First-principles data

r2SCAN+rVV10//rev-vdW-DF2 run on the reaction SiBr3I* → SiBr2I* + Br* on Si-terminated TaSi2(10-12) (remark: not checked against measurements) finished: reaction energy E_rxn, non-interacting separate adsorbates = -1.56 eV
r2SCAN+rVV10 run on hydroxylated α-Al2O3(0001), with 15.3 bridging OH per nm², reaction OH* + EtSH → SEt* + H2O (surface group's replacement), 1.37 nm² cell finished: d(H–O) at the TS (bond formed) = 1.02 Å, d(Al–S) at the TS (bond formed) = 2.70 Å, TS bond length of the S–H bond that is cleaved = 2.06 Å, transition-state interatomic distance of the Al–O bond broken in the reaction, smaller of two values = 1.97 Å, TS bond length of the longer of the two Al–O bonds that are cleaved = 2.93 Å, lower bound on the imaginary vibrational wavenumber of the transition state = 134 1/cm
r2SCAN+rVV10 run on pristine Cu(111), reaction AlMe2(OiPr) → AlMe(OiPr)* + Me* (AlMe2(OiPr) = isopropoxodimethylaluminium) at a full inhibitor layer of acetic acid (bound by AcOH → C2H3O2* + ½ H2; 6.7 per nm²), less one molecule per cell,, 1.48 nm² supercell (remark: not checked against measurements; the inhibitors move aside, over an unknown barrier) finished: ΔE, separated reactants → adsorbed products = -2.17 eV
HISS run on Si4O5N2/Si(001), Si dangling bond (backed by three Si, a model of the Pb1 centre) with B in place of the Si near the interface, 1.1 Å from interface 2 on the Si side (remark: one site in one model; shallow levels aren't counted) finished: q for all E_F within the Si band gap = 0.00 e
HSE06-D3(BJ)//r2SCAN+rVV10 run on OH-terminated amorphous Ta2O5 (4.7 OH nm⁻²), bis(ethylcyclopentadienyl)ruthenium adsorbed on a full inhibitor layer of acetylacetone (enol) (bound by Hacac + OH* → C5H7O2* + H2O; 3.1 per nm²), less one molecule per cell,, 1.27 nm² supercell (remark: not checked against measurements; one patch of a glass that a learned potential made; the slab has a lower form) finished: non-dissociative adsorption energy (negative if bound) = -1.20 eV
B3LYP-D4/C-PCM run on intermediate minimum along the reaction coordinate for Si–O scission by HF in the water-solvated SiO2 model cluster Si(OH)3-OSiF3, 3 further explicit waters, etchant at 1 mol/L, associative path; at this point: adduct finished: length of the Si–O bond to the leaving group = 1.763 Å, internuclear separation R(Si–F) of the new bond = 1.731 Å, angle between the newly bound group and the leaving group at the reaction center = 178 deg
LAK on r2SCAN geometries run on amorphous InGaZnO4 (cooled at 3 K/ps), O atom (bonded to 2 In and 1 Zn; 3.56 Å from the defect) at an O vacancy holding one H (charge -1; as H on metal; the missing O was bonded to 1 In, 1 Ga and 2 Zn; nearest metals Ga at 1.2 Å, Ga at 1.7 Å, Ga at 2.8 Å, Zn at 3.0 Å and In at 3.3 Å) (remark: such values missed their lab check; a learned potential made the glass; it may ionize in a larger cell; metals trap two of the electrons, and in HSE06 such forms are almost never as stable as charge +1) finished: oxygen-17 quadrupolar coupling C_Q = 4.11 MHz
r2SCAN-D4//rev-vdW-DF2 run on solid Ti(O2CtBu)3(OtBu), molecular crystal, P21, Z = 2 (primitive cell) (remark: the same calculation in rev-vdW-DF2 missed its lab check on differences between like compounds) finished: static sublimation energy without vibrational contributions = 119.4 kJ/mol, subl. enthalpy (298 K, ΔE_static − 2RT approximation) = 114.5 kJ/mol, D4 dispersion contribution to the static sublimation energy = 80.0 kJ/mol